Simulation summary

With r²SCAN, we obtain for Ga on As's site at the As core of the 90° Shockley partial in GaAs [F-43m] (Burgers vector 1/6⟨112⟩, line along ⟨110⟩, glide plane (111), core structure: glide set, with the double-period reconstruction, one defect per 16.0 Å of line) a distance from Ga to its nearest atom (at the core, charge -2) of 2.36 Å, a Löwdin charge of Ga (at the core, charge -2) of -0.16 e, a distance of its best site from the core's centre (charge -2) of 0.7 Å and an excess Voronoi volume of its best site in the clean core (charge -2) of 2.9 %.
With ωB97X-D3(BJ), we obtain for the product complex of the gas-phase protolysis Ru(EtCp)2 + HCl → Ru(EtCp)Cl + EtCpH (singlet; EtCpH: 1-ethylcyclopentadiene) a H-C distance (bond that the reaction forms) of 1.09 Å and a H-C Mayer bond order (bond that the reaction forms) of 0.94.
Calculations on Mo-doped Ru(10-11) (one substitutional dopant, site 2.3 Å below the surface) with rev-vdW-DF2 (remark: this method missed its lab check on pure metals) yield a substitution energy (Mo taken from solid Mo, Ru returned to solid Ru) of -0.53 eV and a segregation energy (from the like site 4.4 Å deep, negative if this site is favored) of -0.24 eV.
With harmonic transition-state theory on rev-vdW-DF2, we obtain for the reaction CH3C(C)(CH2)NH2* → CH3C(CH2)NH2* + C* on Co(0001) (remark: this method missed its lab check on barriers) a log10 of the forward rate constant in s⁻¹ (200 °C) of 7.0, a log10 of the forward rate constant in s⁻¹ (300 °C) of 8.0, a log10 of the forward rate constant in s⁻¹ (400 °C) of 8.7 and a log10 of the backward rate constant in s⁻¹ (300 °C, per site at unit coverages) of 7.7.
With ωB97M-V//ωB97X-D3(BJ), we obtain for the gas-phase dissociative electron attachment e⁻ + Ti(MeCp)Br3 → TiBr3 + MeCp⁻ (remark: not checked against measurements) a thermochemical threshold energy at 0 K of 1.43 eV.
With DD-RSH-CAM, we obtain for the Ru_i defect in B-niobium pentoxide (remark: a lower state may be missing; this method missed its lab check on levels) a zero phonon line (hole capture at charge +3) of 2.52 eV, a relaxation energy (hole capture at charge +3) of 1.13 eV, a mean phonon energy (hole capture at charge +3) of 66 meV, a lower bound on the Huang Rhys factor (hole capture at charge +3) of 17.0, a classical barrier to nonradiative capture (hole capture at charge +3) of 0.43 eV and an emission peak if radiative (hole capture at charge +3) of 1.40 eV.
Calculations on an added O atom (bonded to 6 W at 1.96 to 2.52 Å; 3.0 Å into the electrode from the electrode's outer plane that the polarization points towards) at interstitial O (3.0 Å into the electrode from the electrode's outer plane that the polarization points towards) in a stack of orthorhombic Hf0.5Zr0.5O2 MIM structure (W(001) electrodes, O excess of 6.0 atoms/nm²) with r²SCAN (remark: one small model of the interface; the stack has a lower, rebuilt form) yield a Bader charge of O (ground state) of -1.31 e.
With rev-vdW-DF2, we obtain for Rh(CO)3_ads on rhodium (111) (remark: this method missed its lab check) a formation energy (against Rh(s), CH4(g), H2O(g) and H2(g)) of 3.37 eV.
Calculations on an N atom (bonded to 3 Si at 1.69 to 1.78 Å; 0.6 Å into the Si from the interface) in a stack of Si(001) with an overlayer of Si4O5N2 with r²SCAN ΔSCF on HSE06 geometries (remark: atoms' shifts narrowly missed their lab check; one small model of the interface; includes this model's interface dipole) yield a core-level N 1s binding-energy shift (relative to the mean line inside the amorphous Si4O5N2) of -0.91 eV.
Calculations on the reaction Hf(OtBu)4 → Hf(OtBu)3* + OtBu* (Hf(OtBu)4 = tetrakis(tert-butoxo)hafnium) on bare copper(111) (at a gas pressure of 10 Pa, in a 1.48 nm² simulation cell) with transition-state theory on r²SCAN+rVV10 (remark: this method missed its lab check on sticking probabilities; crowded by its periodic images) yield a Arrhenius activation energy of the reaction from the adsorbed state (250 °C) of 0.58 eV, a log10 of the prefactor of the reaction from the adsorbed state in s⁻¹ (250 °C) of 13.8, a log10 of the rate constant of the reaction from the adsorbed state in s⁻¹ (250 °C) of 8.2, a log10 of the reverse rate constant in s⁻¹ (250 °C) of 2.7 and a log10 of the forward rate per site in s⁻¹, ignoring the reverse reaction (250 °C) of 4.0.
Calculations on the gas-phase dissociation Ir(NMe2)3⁻ → Ir(NMe2)2⁻ + NMe2 with ωB97M-V//ωB97X-D3(BJ) (remark: not checked against measurements) yield a dissociation energy at 0 K of 1.91 eV.
Calculations on the reaction O-H* + HfCp(NMe2)3 → O-Hf(C5H5)(NMe2)2* + HNMe2 (HfCp(NMe2)3 = (cyclopentadienyl)tris(dimethylamido)hafnium) at a full inhibitor layer of trimethoxy(phenyl)silane (bound by SiPh(OMe)3 + H* → SiC8H11O2* + CH4O; 2.1 per nm²) on amorphous SiO2 with 4.1 OH/nm² (at a gas pressure of 10 Pa, in a 1.45 nm² simulation cell) with transition-state theory on HSE06-D3(BJ)//r²SCAN+rVV10 (remark: not checked against measurements; an unconfirmed saddle; one patch of a glass that a learned potential made; the slab has a lower form; with estimated vibrations) yield a log10 of the net rate per site in s⁻¹, ignoring competing reactions (150 °C) of -13.6, a log10 of the net rate per site in s⁻¹, ignoring competing reactions (250 °C) of -12.2 and a log10 of the net rate per site in s⁻¹, ignoring competing reactions (350 °C) of -11.3.